We ran HSE06 on an As-on-Te substitution (As<sub>Te</sub>) (next to 1 Ag, 1 Cu and 2 In) in In<sub>4</sub>CuAg<sub>3</sub>Te<sub>8</sub> (P-4) (1 out of 16) and found that its calculated widest band gap in the vicinity of the Fermi level is 0.807 eV and its calculated electronic gap between occupied and empty levels is 0.000 eV. We ran PBEsol on Hg<sub>3</sub>Eu (0001) (P6<sub>3</sub>/mmc) (10.1 Å thick film) (remark: not the ground state) and found that its spin polarisation near the Fermi level is 37.35 % and its maximum local spin moment is 6.910 Bohr magnetons. When a neutral Zn vacancy defect (Vac<sub>Zn</sub>) (site 4 of 5) in Zn<sub>5</sub>Hg<sub>3</sub>S<sub>6</sub>Se<sub>2</sub> (P3m1) (48-site supercell, all Δμ = 0 relative to the elemental phases) is calculated with MACE-MPA-0 (machine-learned potential), the ΔE<sub>f</sub> is 2.7 eV. When a neutral O vacancy defect (Vac<sub>O</sub>) (next to 1 Nb and 2 Zr) in NbZrNO<sub>3</sub> (P2<sub>1</sub>) (24-atom supercell) is calculated with HSE06, the average outward displacement of the defect's nearest neighbors is 0.007 Å and the largest displacement of a host atom is 0.130 Å.